Simulation summary

Hf3Ti2NbN6 (Cm, No. 8) was studied in r2SCAN, where its volume per atom equals 10.8 Å³/atom.
Sc4Ir8Al3Si (Pm-3m, No. 221) was studied in r2SCAN, where its volume per atom equals 14.8 Å³/atom.
Within r²SCAN+rVV10, (NO2)NbF6 (Cmmm) is found to have a net magnetization of 0.00 μ_B/atom.
Ac4Bi2O3 (P4_2/nnm, No. 134) was studied in r²SCAN+rVV10 (remark: the magnetic order is undecided), where its net magnetization equals 0.07 μ_B/atom.
Within r2SCAN, NdTiNbO6 (P3, No. 143) is found to have a bulk modulus of 148 GPa.
The (101) surface of LaCuSnTe (P4/nmm, No. 129) was studied in PBEsol, where its surface formation energy equals 0.66 J/m2.
SrSnSe2 (R-3m, No. 166) was studied in r²SCAN+rVV10, where its computed band gap Eg equals 1.32 eV.
Within r²SCAN+U, quasi-harmonic to first order, CaMn4O5 (I-4) is found to have an average linear thermal expansion coefficient at 300 K (r2SCAN+U) of 1.8 ×10⁻⁶ K⁻¹, an average linear CTE (300–1000 K, r2SCAN+U) of 3.2 ×10⁻⁶ K⁻¹, a r2SCAN+U Grüneisen parameter γ at 300 K of 0.23 and an isochoric thermal pressure coefficient γV at 300 K from r2SCAN with a Hubbard U correction of 0.57 MPa/K.
gallium orthovanadate (P2/c, No. 13) was studied in r2SCAN, where its net magnetization equals 0.00 μ_B/atom.
ZnSc2O4 (Fd-3m, No. 227) was studied in Boltzmann equation in r²SCAN, where its off-diagonal fraction κOD/κL at 300 K (BTE, r2SCAN) equals 3.54 %, its anisotropy factor κ_lat(max)/κ_lat(min) at T = 300 K from the BTE with the r2SCAN meta-GGA equals 1.00, its lowest principal lattice thermal conductivity at 300 K from the phonon Boltzmann equation with r2SCAN force constants equals 15.31 W m-1 K-1, its average phonon linewidth-to-frequency ratio at 300 K from the Boltzmann transport equation with r2SCAN equals 1.76 % and its r2SCAN direction-averaged lattice thermal conductivity κL at 300 K equals 15.3 W m-1 K-1.
Within r2SCAN, Zn3AlSe4 (P-43m, No. 215) is found to have a bulk modulus of 46 GPa.
When TeO2 (P41212) is measured, the formation enthalpy is -1.115 eV/atom (298 K). tellurium(IV) oxide (P-3m1, No. 164) was studied in r2SCAN, where its enthalpy of formation equals -0.45 eV/atom.
ordered Hg0.25Cd0.75Se (P-4m2, No. 115) was studied in r²SCAN+rVV10, where its volumetric mass density equals 6.21 g/cm³, its E_hull (compound itself excluded from the hull) equals 9 meV atom⁻¹ and its cohesive energy equals 2.54 eV/atom.
Within r2SCAN, ScMg2AlB8 (P6/mmm, No. 191) is found to have an enthalpy of formation of -0.36 eV/atom.
Within r2SCAN, the (110) surface of dicesium tin hexaiodide (Fm-3m, No. 225) is found to have a surface formation energy of 0.09 J/m2.
ordered GaSb0.8P0.2 (I-4, No. 82) (temperature: 300) was studied in r2SCAN, where its lattice thermal conductivity along the c axis at 300 K (BTE, r2SCAN) equals 18.36 W m-1 K-1.
WMoTeSe3 (Pmn2_1, No. 31) (temperature: 300) was studied in r²SCAN+rVV10, where its lattice thermal conductivity along the c axis at 300 K (BTE, r2SCAN) equals 2.33 W m-1 K-1.
In experiments on ZrV2 (Fd-3m), the density is 6.4 g/cm³. ZrV2 (I4_1/amd, No. 141) was studied in r2SCAN, where its volumetric mass density equals 6.18 g/cm³, its E_hull (compound itself excluded from the hull) equals 49 meV atom⁻¹, its cohesive energy equals 4.94 eV/atom and its Fermi-level density of states equals 0.92 per eV per atom.
magnesium germanium diarsenide (Pna2_1, No. 33) (temperature: 300) was studied in HSE06, where its κph at 300 K along the most thermally conductive direction, from the BTE at the HSE06 level equals 12.05 W m-1 K-1, its isotropic average of κl at 300 K in the absence of isotopic disorder (HSE06 Boltzmann transport calculation) equals 11.97 W m-1 K-1, its four-phonon scattering fraction for heat-carrying phonons at 300 K (BTE, HSE06) equals 9.3 %, its phonon mean free path at 50% cumulative lattice thermal conductivity at 300 K (BTE, HSE06) equals 151.8 nm, its HSE06 lattice thermal conductivity in the a direction at 300 K from the phonon BTE equals 11.40 W m-1 K-1 and its κL along b at 300 K (BTE, HSE06) equals 11.78 W m-1 K-1.
Within HSE06, Sc2HfO5 (Cmcm, No. 63) is found to have a computed minimum direct energy gap of 6.69 eV and a computed band gap with SOC of 6.58 eV.
Cu2ZnGeTe4 (I-42m) was studied in r2SCAN, where its enthalpy of formation equals -0.23 eV/atom.
Gd2W3O12 (Pbcn) was studied in r2SCAN, where its shear elastic modulus equals 15 GPa and its elastic modulus (E) equals 40 GPa.
Within r²SCAN+U, Mg30NiCrO32 (P4/mmm, No. 123) (remark: the magnetic order is undecided) is found to have a net magnetization of 0.09 μ_B/atom.
Within r2SCAN, CsK3ZnO3 (Cc, No. 9) is found to have a net magnetization of 0.00 μ_B/atom.
Tl2PbTe3 (P-3m1, No. 164) was studied in r²SCAN+rVV10, where its enthalpy of formation equals -0.29 eV/atom.
The (100) surface of GeSiH3 (C2/m, No. 12) was studied in r²SCAN+rVV10, where its surface formation energy equals 0.11 J/m2.
Within Boltzmann equation in PET-MAD, on a structure that the potential relaxed and DFT didn't, Tl2Pb3In10Te19 (C2, No. 5) (temperature: 300) is found to have a coherence fraction κC/κL at 300 K (MLIP, BTE) of 28.72 %, a 4ph share of the total scattering rate of heat-carrying phonons at 300 K (phonon BTE with an ML potential) of 9.2 %, a MLIP-BTE mean free path Λ50 at 50% thermal conductivity accumulation at 300 K of 30.4 nm, a κL along a at 300 K (MLIP, BTE) of 0.30 W m-1 K-1, a lattice thermal conductivity along the b axis at 300 K from the Boltzmann transport equation with a machine-learning potential of 0.22 W m-1 K-1 and a κL,c(300 K) from MLIP + phonon BTE of 0.25 W m-1 K-1.
Within r2SCAN, LaY2Zr6N9 (I4/mmm, No. 139) is found to have a volumetric mass density of 6.86 g/cm³, a cohesive energy of 6.78 eV/atom and a Fermi-level density of states of 0.291 per eV per atom.
Sc3TaS7 (R-3, No. 148) was studied in r2SCAN, where its shear elastic modulus equals 35 GPa and its elastic modulus (E) equals 86 GPa.
The (10-10) surface of Rh2IrTe3 (P63/mmc) was studied in r²SCAN+rVV10, where its surface formation energy equals 0.77 J/m2.
Ca2CdBi2 (Pm, No. 6) was studied in r²SCAN+rVV10, where its computed band gap Eg equals 0.07 eV.
Within LDA, CoTiTe (F-43m) is found to have a computed band gap Eg of 0.00 eV.